DFT results

Sb2Se3 in P21/c, at 300 K by r2SCAN+rVV10 → cubic force at classical thermal amplitudes (% of harmonic) 19, four-phonon percentage of the total scattering rate of heat-carrying phonons 9, coherence contribution to lattice thermal conductivity in percent 8
scandium vanadium oxide Sc3VO6 in R-3 by r2SCAN+U → temperature derivative of thermal pressure in the a direction at 300 K 4.3 MPa/K, b-axis thermal pressure coefficient at 300 K 4.3 MPa/K, compressive thermal stress along c per unit temperature rise in a fixed cell at 300 K 3.2 MPa/K
Sr3SiO in Imma by r2SCAN + spin-orbit coupling (remark: The undoped crystal's own electrons and holes change the coefficient by 10 μV/K or more up to 10¹⁸ per cm³ at 600 K and up to 10¹⁹ at 900 K, and the second set's often at heavier doping and lower temperature too. Those values hang on the gap, and on giving electrons and holes the same relaxation time. r2SCAN usually makes a gap too narrow. HSE06 gives these bands a gap of 0.58 eV) → undoped Seebeck coefficient α at 300 K (scattering rate ∝ DOS) 122 μV K⁻¹, undoped Seebeck coefficient α at 600 K (scattering rate ∝ DOS) -4 μV K⁻¹, undoped Seebeck coefficient α at 900 K (scattering rate ∝ DOS) -30 μV K⁻¹
Ga2GeSe in I-42d by r²SCAN → constant-volume specific heat (Cv, 298 K) 0.322 J/(g K)
Ba2MgB6O12 in R-3, conduction-band electrons by HSE06 + spin-orbit coupling → thermoelectric power at 300 K and a carrier density of 1e+18 cm⁻³ -415 μV K⁻¹, thermoelectric power at 300 K and a carrier density of 1e+19 cm⁻³ -224 μV K⁻¹, thermoelectric power at 300 K and a carrier density of 1e+20 cm⁻³ -74 μV K⁻¹, thermoelectric power at 300 K and a carrier density of 1e+21 cm⁻³ -45 μV K⁻¹
Ag2CuAsO4 in P1, electrons by r2SCAN + spin-orbit coupling (remark: The undoped crystal's own electrons and holes change the coefficient by 10 μV/K or more up to 10¹⁸ per cm³ at 300 K, up to 10¹⁹ at 600 K and up to 10²⁰ at 900 K, and the second set's often at heavier doping and lower temperature too. Those values hang on the gap, and on giving electrons and holes the same relaxation time. r2SCAN usually makes a gap too narrow. HSE06 gives these bands a gap of 1.07 eV) → peak relaxation-time-normalized power factor at 300 K 6.4 ×10¹⁰ W/(m K² s), peak relaxation-time-normalized power factor at 600 K 16 ×10¹⁰ W/(m K² s), peak relaxation-time-normalized power factor at 900 K 26 ×10¹⁰ W/(m K² s)
copper nickel fluoride CuNiF4 in P21/c by r2SCAN+U → √⟨u_a²⟩ of F at 298 K 0.101 Å, F rms displacement from equilibrium along b, ⟨u_b²⟩^(1/2), at 298 K 0.109 Å, rms thermal displacement of F atoms parallel to c at 298 K 0.106 Å
aluminium titanate in Cmc21 by r²SCAN (remark: signs depend on the cell's orientation) → r51^ion -1.91 pm/V, r33^ion -2.26 pm/V, r42^ion -1.00 pm/V, r13^ion 0.21 pm/V, r23^ion -0.43 pm/V
GaS in C2/m, at 300 K by r2SCAN+rVV10 → phonon frequency below which 50% of the heat is carried 59 cm^-1, phonon frequency below which 90% of the heat is carried 120 cm^-1
scandium palladium arsenide ScPd5As in P4/mmm by r²SCAN → Eliashberg coupling constant λ 0.17, relative contribution of the three lowest phonon branches to λ 34 %, superconducting transition temperature 0.00 K, Tc^aniso 0.00 K, electronic specific heat coefficient γ including electron-phonon enhancement 4.4 mJ/(K² mol of formula units), total DOS at the Fermi level (both spins) 0.23 per eV per atom
silver cobalt iridium fluoride AgCoIrF6 in P-31c by r2SCAN+U → average on-site harmonic force constant for silver 57 N/m, average on-site harmonic force constant for cobalt 197 N/m, average on-site harmonic force constant for iridium 620 N/m, average on-site harmonic force constant for fluorine 135 N/m
Sr4BiNTe in I4mm by r2SCAN and r2SCAN+rVV10 → static dielectric constant 18